Computed values

Q: What does HISS give for Ba3La [P-6m2]?
A: The volume is 57.3 Å³ per atom.

Q: What does DFT-r2SCAN give for BeZnSnPbSb4 [I-4]?
A: The formation energy is -0.03 eV per atom.

Task: estimate the HSEsol result for RbLaAu$_2$Br$_6$ [R3].
Answer: theoretical smallest direct gap 1.113 eV

Task: estimate the optB88-vdW result for Fe$_5$Ga [C2/m].
Answer: net magnetic moment 1.86 μB per atom

Q: What does DFT-HSE06 give for Ca$_2$YSe$_3$ [C2/m]?
A: The density of states within about 0.4 eV of the Fermi level is 0.271 states/eV per atom.

Q: What does WC give for InSiCN [P3m1]?
A: The volume is 12.5 Å³ per atom.

Q: What does r2SCAN+D3(BJ) give for Bi$_4$S$_3$ [R-3m]?
A: The density is 7.726 g/cm³, the mean distance to the nearest neighbour is 2.853 Å, the lattice constant a is 4.162 Å, the lattice constant c is 80.12 Å and the mean distance from the S site to its first shell of neighbours is 2.873 Å.
Experiment gives Bi4S3 (ikunolite, R-3m) a density of 7.97 g/cm³ (natural mineral, about 8% of S replaced by Se, X-ray cell).

Q: What does SCAN give for ZrN [P6$_3$/mmc]?
A: The density of states within about 0.2 eV of the Fermi level is 0.269 states/eV per atom and the mean Fermi velocity is 4.896 10⁵ m/s.

Q: What does PBE0 give for HIrSSe [R3m]?
A: The theoretical band gap is 3.28 eV.

Task: estimate the DFT (LDA) result for SrAl$_2$ [P4/nmm].
Answer: volume 24.6 Å³ per atom

Task: estimate the AM05 result for Hf4Nb4ZnIn [Cmmm].
Answer: theoretical band gap 0.00 eV

Task: estimate the DFT-HSE06 result for TiVNb$_2$N$_2$ [Imm2] (constrained to the TiVMo$_2$N$_2$ lattice).
Answer: theoretical band gap 0.00 eV